rhombohedral BaGaSbO (R3m) by DFT (r2SCAN) => ΔEf -1.67 eV per atom
tetragonal InCrF4 (P4/mmm) by DFT (r2SCAN) => electron effective mass 1.12 m₀
hexagonal Ca3Mg3PdAl2 (P-62m), wavelength: 532, thickness: 10 by r²SCAN, for the best-conducting or the mean polarisation => lowest plasmon energy (best-conducting or mean polarization) 11.34 eV
orthorhombic Zr2TiN3 (Immm) by DFT (r2SCAN) => ΔEf -1.88 eV per atom
rhombohedral Sc2N (R-3m) by phonons alone in r²SCAN, at 300 K => electron MFP at 300 K 4.4 nm
rhombohedral TaNb2InC2 (R3m) by DFT (r2SCAN) => net magnetization 0.00 μB per atom
tetragonal tin disulfide (SnS2) (I-42d) by r²SCAN+rVV10, averaged at 300 K => average hole effective mass 1.32 m₀
tetragonal Mg2PdIn2 (P4/mmm) by r²SCAN+rVV10 => smallest principal value of ħω_p 5.44 eV, median-to-maximum ratio of the plasma frequencies along the three principal axes 1
D022 hafnium trialuminide by linear response in PBEsol => dimensionless e-ph coupling constant 0.20
orthorhombic K2Li2SiSe4 (C222) by DFT (r2SCAN) => net magnetization 0.00 μB per atom
orthorhombic KPtTl (Pnma) by isotropic Eliashberg theory in r²SCAN => r2SCAN-based critical temperature within the isotropic Migdal–Eliashberg formalism 0.0 K
PdCuBe2 (Fm-3m) by DFT (PBE) => density 7.32 g cm⁻³, energy above the convex hull of competing phases 18 meV atom⁻¹, cohesive energy Ec 4.00 eV per atom, DOS at EF 0.31 per eV per atom